With rev-vdW-DF2, we obtain for Fe_{Mo} (next to 6 Te) in trigonal ordered MoSe0.5Te1.5 (space group P3m1) (doped at 1 in 8, biaxially strained by -2.25% in the (0001) plane) (remark: doubtful) a M_tot per cell of 2.004 Bohr magnetons.

With GGA-PBE, we obtain for a neutral Ge vacancy (site 3 of 3) in CaGe2O5 (space group P-1) (32-atom cell) a M_tot per cell of 4 Bohr magnetons and a maximum atom-resolved spin moment of 0.766 Bohr magnetons.

Calculations on Ag_{Mg} in orthorhombic CaMgF4 (space group Cmmm) (1/4 substitution) with PBE+D3(BJ) yield a M_tot per cell of 1 Bohr magnetons and a maximum atom-resolved spin moment of 0.650 Bohr magnetons.

With r²SCAN+rVV10, we obtain for a neutral H interstitial in HfTiO4 (space group C2/m) (36-atom cell) a M_tot per cell of 1 Bohr magnetons and a maximum atom-resolved spin moment of 0.455 Bohr magnetons.

Calculations on As substituting for Se (site 3 of 3) in TiSn2Se6 (space group P-3m1) (1 in 24) with HSE06 hybrid DFT (remark: doubtful) yield a M_tot per cell of 0.999 Bohr magnetons and a maximum atom-resolved spin moment of 0.243 Bohr magnetons.

With r2SCAN meta-GGA, we obtain for a neutral As vacancy (site 2 of 2) in Al4PSbAs2 (space group I-4) (32-atom cell) a M_tot per cell of 0.999 Bohr magnetons and a maximum atom-resolved spin moment of 0.040 Bohr magnetons.

With r2SCAN meta-GGA, we obtain for Mn_{Fe} in monoclinic FeOCl (ferric oxychloride) (space group P2/c) (1/12 substitution) a M_tot per cell of 1 Bohr magnetons and a maximum atom-resolved spin moment of 3.956 Bohr magnetons.

With GGA-PBEsol, we obtain for a neutral Ru vacancy in RuFeS4 (space group P2/m) (under +1.5% of biaxial strain in the (010) plane (on the ordered crystal's own axes), 24-atom cell) (remark: doubtful) a M_tot per cell of 0.350 Bohr magnetons and a maximum atom-resolved spin moment of 0.055 Bohr magnetons.

Calculations on Sc_{Ti} in tetragonal TiVFe2 (space group P4/mmm) (doped with 25% scandium and biaxially strained by +1% in the (001) plane) with GGA-PBEsol yield a M_tot per cell of 2.057 Bohr magnetons and a maximum atom-resolved spin moment of 0.450 Bohr magnetons.

With vdW-DF, we obtain for a neutral Li vacancy (site 2 of 2) in Li2NbBiO6 (space group R3) (40-atom cell) a M_tot per cell of 1 Bohr magnetons and a maximum atom-resolved spin moment of 0.194 Bohr magnetons.

With mBJ, we obtain for a neutral Ge vacancy (6-fold site) in Sn3Ge3N8 (space group R-3m) (28-atom cell) a M_tot per cell of 4 Bohr magnetons and a maximum atom-resolved spin moment of 0.486 Bohr magnetons.

With PBE+D3(BJ), we obtain for Sb_{Se} in orthorhombic CdSeO3 (cadmium selenite) (space group Pnma) (25% Sb-doped) a M_tot per cell of 1 Bohr magnetons and a maximum atom-resolved spin moment of 0.415 Bohr magnetons.

With GGA-PBEsol, we obtain for Ag_{Na} in monoclinic NaFeO2 (sodium ferrite) (space group C2/m) (1/8 substitution) (remark: doubtful: the moment doesn't fit the electron count, so bands are partly filled on this k-mesh) a M_tot per cell of 0.667 Bohr magnetons and a maximum atom-resolved spin moment of 3.735 Bohr magnetons.

With GGA-PBEsol, we obtain for Mn_{Cr} in rhombohedral CuCrS2 (copper chromium disulfide) (space group R3m) (1/7 substitution) a M_tot per cell of 20 Bohr magnetons and a maximum atom-resolved spin moment of 2.495 Bohr magnetons.

With DFT-LDA, we obtain for a substitutional vanadium impurity at the Sn site in orthorhombic ordered Sn0.5Ge0.5O2 (space group Cmmm) (1/4 substitution) a M_tot per cell of 1 Bohr magnetons and a maximum atom-resolved spin moment of 1.072 Bohr magnetons.

Calculations on Ni_{Sc}^{0} in half-Heusler ScNiSb (calculated in a cell of 24 atoms) with BLYP (remark: doubtful: the moment doesn't fit the electron count, so bands are partly filled on this k-mesh) yield a M_tot per cell of 1.451 Bohr magnetons and a maximum atom-resolved spin moment of 0.734 Bohr magnetons.